Calculated properties

Crystal  Symmetry  System  Method  Remark  Static k value
Al5P2As3  I-4m2  -  PBEsol  -  11
BaSrPt2O6  Amm2  -  PBEsol  doubtful  14
GeO4Sr2  I4/mmm  (001) plane strained biaxially by +2%, remaining dimensions unchanged  PBEsol  -  23
β-O3Te  -  uniaxially strained by +2% along [0001]  PBEsol  doubtful  15
Br2Cl4Cs2Se  I4/mmm  (001)-plane biaxial strain: -1.5%  r2SCAN  -  7
Cd2Mg4Se5Te  P1  uniaxially strained by +1% along [001]  r2SCAN  -  8
CaIn2PbI5Br  P1  -  r2SCAN  -  16
Cs4Sb2Zn  R-3m  -  PBEsol  doubtful  9
AgBiO2  P21/m  -  r2SCAN  -  22
B2LiMg2N4Na  C222  -  r2SCAN  -  5
Ag6F8Sr  R-3  -  r2SCAN  doubtful  10
MgZnTe2  P-4m2  -2.25% biaxial strain in the (001) plane  PBEsol  -  10
CsF5RbSb  Amm2  (100)-plane biaxial strain: +0.8%  r2SCAN  -  7
FInO3Se  P21/m  -  r2SCAN+D3(BJ)-ATM  -  8
AgC2K  P4/mmm  -  PBEsol  -  6
GaAl5P5As  Cm  +2% biaxial strain in the (001) plane, other dimensions held  r2SCAN  -  10